Formula, Symmetry, System, Method, Remark, Result
Pt2Al3, P-3m1, 0.2 atomic percent excess platinum, PBEsol + transition-state theory with r2SCAN vibrations, the same calculation in r2SCAN missed its lab check on diffusion in compounds; a lower path may exist, activation energy for net-transport (non-tracer) diffusion of Pt along the c axis at 300 °C 3.06 eV; log₁₀ of the c-axis Pt diffusivity for net mass transport (not the tracer diffusivity) in cm²/s at 100 °C -43.4; log₁₀ of the c-axis Pt diffusivity for net mass transport (not the tracer diffusivity) in cm²/s at 300 °C -29.7; log₁₀ of the c-axis Pt diffusivity for net mass transport (not the tracer diffusivity) in cm²/s at 400 °C -25.7
PtAl, P213, 0.2 atomic percent excess platinum, r2SCAN + transition-state theory with r2SCAN vibrations, this method missed its lab check on diffusion in compounds; a lower path may exist, "activation energy for net-transport (not tracer) diffusion of Pt at 300 °C 1.78 eV; log10 of the mass-transport (non-tracer) diffusion coefficient of Pt in cm²/s at 100 °C -28.8; log10 of the mass-transport (non-tracer) diffusion coefficient of Pt in cm²/s at 300 °C -20.4; log10 of the mass-transport (non-tracer) diffusion coefficient of Pt in cm²/s at 400 °C -18.1; diffusion prefactor D0 for net transport of platinum, not tracer 2e-05 cm²/s; activation volume ΔV* of the net-transport diffusion coefficient of Pt (not the tracer coefficient) 0.81 atomic volumes"